Simulation summary

niobium disilicide (NbSi$_{2}$) (space group P6$_{2}$22), paired Nb and Si vacancies / r2SCAN + transition-state theory with r2SCAN vibrations (remark: this method missed its lab check on diffusion in compounds; a lower path may exist) / base-10 logarithm of the c-axis defect diffusivity in cm²/s at 300 °C -23.7
vacancy left by removing one Si atom from the Si/Ti-terminated (010) surface of FeB-type TiSi, ideal truncation of the bulk crystal / r2SCAN + transition-state theory with r2SCAN vibrations (remark: this method missed its lab check on pure metals' adatoms; uses lower magnetic states in which it wasn't relaxed; this ideal face wouldn't be stable in equilibrium) / log₁₀(D$_{⊥}$ / cm² s⁻¹) of the defect at 300 °C, perpendicular to [001] -11.1 / lg(δD) for surface mass transport, δD in cm³/s, T = 100 °C, across [001], stoichiometric crystal -41.8 / lg(δD) for surface mass transport, δD in cm³/s, T = 300 °C, across [001], stoichiometric crystal -30.4 / lg(δD) for surface mass transport, δD in cm³/s, T = 400 °C, across [001], stoichiometric crystal -27.2
Zr$_{4}$Al$_{3}$ (space group P6/mmm), aluminum self-interstitial (Al$_\text{i}$) / RPBE + transition-state theory with r2SCAN vibrations (remark: the same calculation in r2SCAN missed its lab check on diffusion in compounds; a lower path may exist) / base-10 logarithm of the point-defect diffusivity (cm²/s) at 300 °C for migration within the basal plane -4.5
Al adatom on Al/Sc-terminated C15 Al2Sc(110), most stable termination, unreconstructed / RPBE + transition-state theory with r2SCAN vibrations (remark: the same calculation in r2SCAN missed its lab check on pure metals' adatoms; a lower path may exist; uses lower magnetic states in which it wasn't relaxed; this ideal face wouldn't be stable in equilibrium) / log₁₀(D$_{⊥}$ / cm² s⁻¹) of the defect at 300 °C, perpendicular to [$\bar{1}$10] -16.3
calcium disilicide (CaSi$_{2}$) (space group R$\bar{3}$m), missing silicon atom (V$_\text{Si}$) / r2SCAN + transition-state theory with r2SCAN vibrations (remark: this method missed its lab check on diffusion in compounds; a lower path may exist; an unusually large prefactor, for which the harmonic approximation is untested) / base-10 logarithm of the c-axis defect diffusivity in cm²/s at 300 °C -43.8
calcium monosilicide (CaSi) (space group Cmcm), Ca_Si-V_Si pair / r2SCAN + transition-state theory with r2SCAN vibrations (remark: this method missed its lab check on diffusion in compounds; uses lower magnetic states in which it wasn't relaxed) / base-10 logarithm of the c-axis defect diffusivity in cm²/s at 300 °C -16.5
hafnium disilicide (HfSi$_{2}$) (space group Cmcm), paired Hf and Si vacancies / r2SCAN + transition-state theory with r2SCAN vibrations (remark: this method missed its lab check on diffusion in compounds; a lower path may exist) / log10 of the defect diffusion coefficient along the a axis in cm²/s at 300 °C -23.0
the Au vacancy on Al/Au-terminated fluorite AuAl2(110), ideal cut / r2SCAN + transition-state theory with r2SCAN vibrations (remark: this method missed its lab check on pure metals' adatoms; its lowest form is Al vacancy plus Al on Au's site; a lower path may exist; may depend on the cell's size; this ideal face wouldn't be stable in equilibrium) / decimal logarithm of the defect diffusivity in cm²/s for surface migration along [$\bar{1}$10] at 300 °C -11.1 / log10 [δ_sD_s (cm³/s)] along [$\bar{1}$10], 100 °C, stoichiometric compound -38.8 / log10 [δ_sD_s (cm³/s)] along [$\bar{1}$10], 300 °C, stoichiometric compound -28.4 / log10 [δ_sD_s (cm³/s)] along [$\bar{1}$10], 400 °C, stoichiometric compound -25.5
the Si adatom on Si/Zr-terminated C49 ZrSi2(001), ideal cut / RPBE + transition-state theory with r2SCAN vibrations (remark: the same calculation in r2SCAN missed its lab check on pure metals' adatoms; this ideal face wouldn't be stable in equilibrium) / decimal logarithm of the defect diffusivity in cm²/s for surface migration along [100] at 300 °C -5.9
Al8Mo3 (space group C2/m), interstitial Al, cell with β = 101° / RPBE + transition-state theory with r2SCAN vibrations (remark: the same calculation in r2SCAN missed its lab check on diffusion in compounds) / log10 of the defect diffusion coefficient along the a axis in cm²/s at 300 °C -12.3
dinickel silicide (Ni$_{2}$Si) (space group Pnma), Ni_Si-V_Si pair / RPBE + transition-state theory with r2SCAN vibrations (remark: the same calculation in r2SCAN missed its lab check on diffusion in compounds; a lower path may exist) / log10 of the defect diffusion coefficient along the a axis in cm²/s at 300 °C -18.8
Si surface vacancy on Fe$_{2}$P-structured Pd$_{2}$Si(0001) with mixed Pd–Si termination, most stable termination, unreconstructed / r2SCAN + transition-state theory with r2SCAN vibrations (remark: this method missed its lab check on pure metals' adatoms; the vibrations may not be converged with the k-points; the crystal distorts easily, so it may depend on the cell; may be far off, as the crystal is nearly unstable) / lg D$_{defect}$ (D in cm²/s, 300 °C) -10.2 / log10 of the surface diffusion coefficient for mass transport times layer thickness, δD_s in cm³/s, at 100 °C for the stoichiometric crystal -32.2 / log10 of the surface diffusion coefficient for mass transport times layer thickness, δD_s in cm³/s, at 300 °C for the stoichiometric crystal -24.0 / log10 of the surface diffusion coefficient for mass transport times layer thickness, δD_s in cm³/s, at 400 °C for the stoichiometric crystal -21.6
single calcium atom adsorbed on the Ca-terminated (100) facet of Al$_{2}$Ca in the C15 structure, most stable termination, unreconstructed / r2SCAN + transition-state theory with r2SCAN vibrations (remark: this method missed its lab check on pure metals' adatoms; uses lower magnetic states in which it wasn't relaxed; this ideal face wouldn't be stable in equilibrium) / log₁₀ D$_{defect}$ (cm²/s, 300 °C, slower of two orthogonal surface axes) -7.6 / log₁₀ of the surface diffusion parameter δD_s (cm³/s) for mass transport on a stoichiometric crystal at 100 °C, along the lower-diffusivity of two orthogonal in-plane axes -27.2 / log₁₀ of the surface diffusion parameter δD_s (cm³/s) for mass transport on a stoichiometric crystal at 300 °C, along the lower-diffusivity of two orthogonal in-plane axes -20.9 / log₁₀ of the surface diffusion parameter δD_s (cm³/s) for mass transport on a stoichiometric crystal at 400 °C, along the lower-diffusivity of two orthogonal in-plane axes -19.2
Si adatom on Ni/Si-terminated fluorite NiSi2(110), ideal truncation of the bulk crystal / r2SCAN + transition-state theory with r2SCAN vibrations (remark: this method missed its lab check on pure metals' adatoms; this ideal face wouldn't be stable in equilibrium) / decimal logarithm of the defect diffusivity in cm²/s for surface migration along [$\bar{1}$10] at 300 °C -8.8
the Al vacancy on Al/Ni-terminated D513 Ni2Al3(01-11), ideal cut, lowest-energy termination / r2SCAN + transition-state theory with r2SCAN vibrations (remark: this method missed its lab check on pure metals' adatoms; its lowest form is Ni vacancy plus Ni on Al's site; a lower form of the defect may exist; this ideal face wouldn't be stable in equilibrium) / decimal logarithm of the defect diffusivity in cm²/s for surface migration along [100] at 300 °C -7.4 / log10 [δ_sD_s (cm³/s)] along [100], 100 °C, stoichiometric compound -38.5 / log10 [δ_sD_s (cm³/s)] along [100], 300 °C, stoichiometric compound -28.1 / log10 [δ_sD_s (cm³/s)] along [100], 400 °C, stoichiometric compound -25.2
Al2La (space group Fd-3m), interstitial Al / RPBE + transition-state theory with r2SCAN vibrations (remark: the same calculation in r2SCAN missed its lab check on diffusion in compounds; the barrier is too low for transition-state theory) / base-10 logarithm of the defect diffusivity in cm²/s at 300 °C -3.8
Al vacancy on Al/Pt-terminated fluorite PtAl2(110), ideal truncation of the bulk crystal / r2SCAN + transition-state theory with r2SCAN vibrations (remark: this method missed its lab check on pure metals' adatoms; this ideal face wouldn't be stable in equilibrium) / decimal logarithm of the defect diffusivity in cm²/s for surface migration along [$\bar{1}$10] at 300 °C -9.9 / log10 [δ_sD_s (cm³/s)] along [$\bar{1}$10], 100 °C, stoichiometric compound -35.5 / log10 [δ_sD_s (cm³/s)] along [$\bar{1}$10], 300 °C, stoichiometric compound -26.5 / log10 [δ_sD_s (cm³/s)] along [$\bar{1}$10], 400 °C, stoichiometric compound -24.0
self-adatom on the (210) surface of face-centered cubic copper, ideal truncation of the bulk crystal / r2SCAN + transition-state theory with r2SCAN vibrations (remark: this method missed its lab check; this ideal face wouldn't be stable in equilibrium) / log₁₀(D$_{⊥}$ / cm² s⁻¹) of the defect at 300 °C, perpendicular to [001] -8.9
pentamolybdenum trisilicide (Mo$_{5}$Si$_{3}$) (space group I4/mcm), silicon self-interstitial (Si$_\text{i}$) / RPBE + transition-state theory with r2SCAN vibrations (remark: the same calculation in r2SCAN missed its lab check on diffusion in compounds) / base-10 logarithm of the c-axis defect diffusivity in cm²/s at 300 °C -4.8
NiSi (space group Pnma), Si on Ni's site paired with one Ni vacancy / r2SCAN + transition-state theory with r2SCAN vibrations (remark: this method missed its lab check on diffusion in compounds; a lower path may exist) / base-10 logarithm of the c-axis defect diffusivity in cm²/s at 300 °C -21.3
Si surface vacancy on FeB-structured HfSi(001) with mixed Hf–Si termination, most stable termination, unreconstructed / r2SCAN + transition-state theory with r2SCAN vibrations (remark: this method missed its lab check on pure metals' adatoms; uses lower magnetic states in which it wasn't relaxed; this ideal face wouldn't be stable in equilibrium) / log₁₀(D$_{⊥}$ / cm² s⁻¹) of the defect at 300 °C, perpendicular to [010] -26.1 / lg(δD) for surface mass transport, δD in cm³/s, T = 100 °C, across [010], stoichiometric crystal -69.5 / lg(δD) for surface mass transport, δD in cm³/s, T = 300 °C, across [010], stoichiometric crystal -48.0 / lg(δD) for surface mass transport, δD in cm³/s, T = 400 °C, across [010], stoichiometric crystal -42.0
CuAl2 (space group I4/mcm), Al vacancy / RPBE + transition-state theory with r2SCAN vibrations (remark: the same calculation in r2SCAN missed its lab check on diffusion in compounds) / base-10 logarithm of the c-axis defect diffusivity in cm²/s at 300 °C -7.1
Al adatom on Al/Y-terminated D019 Al3Y(10-10), most stable termination, unreconstructed / r2SCAN + transition-state theory with r2SCAN vibrations (remark: this method missed its lab check on pure metals' adatoms) / decimal logarithm of the defect diffusivity in cm²/s for surface migration along [001] at 300 °C -14.4 / log10 [δ_sD_s (cm³/s)] along [001], 100 °C, stoichiometric compound -30.9 / log10 [δ_sD_s (cm³/s)] along [001], 300 °C, stoichiometric compound -23.5 / log10 [δ_sD_s (cm³/s)] along [001], 400 °C, stoichiometric compound -21.5
Sc vacancy on Al-terminated L12 Al3Sc(110), most stable termination, unreconstructed / PBEsol + transition-state theory with r2SCAN vibrations (remark: the same calculation in r2SCAN missed its lab check on pure metals' adatoms; a lower path may exist) / decimal logarithm of the defect diffusivity in cm²/s for surface migration along [001] at 300 °C -18.2 / log10 [δ_sD_s (cm³/s)] along [001], 100 °C, stoichiometric compound -49.4 / log10 [δ_sD_s (cm³/s)] along [001], 300 °C, stoichiometric compound -34.5 / log10 [δ_sD_s (cm³/s)] along [001], 400 °C, stoichiometric compound -30.4
Pd$_{2}$Al$_{3}$ (space group P$\bar{3}$m1), palladium self-interstitial (Pd$_\text{i}$) / PBEsol + transition-state theory with r2SCAN vibrations (remark: the same calculation in r2SCAN missed its lab check on diffusion in compounds) / base-10 logarithm of the point-defect diffusivity (cm²/s) at 300 °C for migration within the basal plane -19.1
titanium disilicide (TiSi$_{2}$) (space group Fddd), missing titanium atom (V$_\text{Ti}$), lattice parameters ordered a < b < c / RPBE + transition-state theory with r2SCAN vibrations (remark: the same calculation in r2SCAN missed its lab check on diffusion in compounds) / log10 of the defect diffusion coefficient along the a axis in cm²/s at 300 °C -32.0
Si atom adsorbed on the Si termination of MnP-type IrSi(011), most stable termination, unreconstructed / r2SCAN + transition-state theory with r2SCAN vibrations (remark: this method missed its lab check on pure metals' adatoms; the perfect crystal would probably distort at 0 K; the crystal distorts easily, so it may depend on the cell) / decimal logarithm of the defect diffusivity in cm²/s for surface migration along [100] at 300 °C -15.0
Os2Al3 (space group I4/mmm), interstitial Os / r2SCAN + transition-state theory with r2SCAN vibrations (remark: this method missed its lab check on diffusion in compounds; its lowest form is Os on Al's site plus Al interstitial; a lower path may exist; uses lower magnetic states in which it wasn't relaxed) / base-10 logarithm of the point-defect diffusivity (cm²/s) at 300 °C for migration within the basal plane -7.5
Cu3Al (space group Pmmn), Cu on Al's site paired with one Al vacancy, with the a axis shorter than b / PBEsol + transition-state theory with r2SCAN vibrations (remark: the same calculation in r2SCAN missed its lab check on diffusion in compounds; its lowest form is Cu vacancy plus 2 × Cu on Al's site) / base-10 logarithm of the b-axis defect diffusivity in cm²/s at 300 °C -11.7
the Rh vacancy on Rh/Si-terminated MnP-type RhSi(101), top atoms shifted to the lowest form found in the cut's own cell / r2SCAN + transition-state theory with r2SCAN vibrations (remark: this method missed its lab check on pure metals' adatoms; a lower path may exist) / decimal logarithm of the defect diffusivity in cm²/s for surface migration along [010] at 300 °C -17.9 / log10 [δ_sD_s (cm³/s)] along [010], 100 °C, stoichiometric compound -50.4 / log10 [δ_sD_s (cm³/s)] along [010], 300 °C, stoichiometric compound -36.2 / log10 [δ_sD_s (cm³/s)] along [010], 400 °C, stoichiometric compound -32.3
the Al vacancy on Al-terminated I4/mmm Al4Ca(112), ideal cut, lowest-energy termination / PBEsol + transition-state theory with r2SCAN vibrations (remark: the same calculation in r2SCAN missed its lab check on pure metals' adatoms) / decimal logarithm of the defect diffusivity in cm²/s for surface migration along [$\bar{1}$10] at 300 °C -6.9 / log10 [δ_sD_s (cm³/s)] along [$\bar{1}$10], 100 °C, stoichiometric compound -28.0 / log10 [δ_sD_s (cm³/s)] along [$\bar{1}$10], 300 °C, stoichiometric compound -20.8 / log10 [δ_sD_s (cm³/s)] along [$\bar{1}$10], 400 °C, stoichiometric compound -18.8
HfAl (space group Cmcm), aluminum self-interstitial (Al$_\text{i}$) / r2SCAN + transition-state theory with r2SCAN vibrations (remark: this method missed its lab check on diffusion in compounds) / base-10 logarithm of the c-axis defect diffusivity in cm²/s at 300 °C -14.6